Computed values

| crystal | space group | system | theory | remark | result |
|---|---|---|---|---|---|
| 3R-Nb$_{2}$CS$_{2}$ | - | - | r2SCAN+rVV10 | - | percent expansion of the a axis for 1% volume expansion 0.09; percent expansion of the c axis for 1% volume expansion 0.82 |
| Ti$_{3}$B$_{4}$ | #71 | - | r²SCAN | - | max. phonon frequency 841 1/cm; centroid of the phonon DOS 481 1/cm; Debye temperature from the mean lattice vibrational frequency 923 K; largest gap in the vibrational density of states (VDOS) 93 1/cm; ZPVE 89.5 meV/atom; constant-volume specific heat capacity at 298 K 0.607 kJ/(kg K) |
| Ni$_{3}$Te$_{2}$ | #11 | - | r²SCAN | - | max. phonon frequency 243 1/cm; centroid of the phonon DOS 144 1/cm; Debye temperature from the mean lattice vibrational frequency 276 K; largest gap in the vibrational density of states (VDOS) 0 1/cm; ZPVE 26.7 meV/atom; constant-volume specific heat capacity at 298 K 0.276 kJ/(kg K) |
| ZrTe$_{5}$ (zirconium pentatelluride) | #8 | n-type carriers | r2SCAN with spin–orbit coupling | The undoped crystal's own electrons and holes change the coefficient by 10 μV/K or more up to 10¹⁸ per cm³ at 300 K, up to 10¹⁹ at 600 K and up to 10²⁰ at 900 K, and the second set's often at heavier doping and lower temperature too. Those values, of which some even have their sign reversed, hang on the gap, and on giving electrons and holes the same relaxation time. r2SCAN usually makes a gap too narrow. HSE06 gives these bands a gap of 0.29 eV | thermopower at 300 K for a doping level of 1e+18 cm⁻³ -378 uV/K; thermopower at 300 K for a doping level of 1e+19 cm⁻³ -241 uV/K; thermopower at 300 K for a doping level of 1e+20 cm⁻³ -113 uV/K; thermopower at 300 K for a doping level of 1e+21 cm⁻³ -46 uV/K |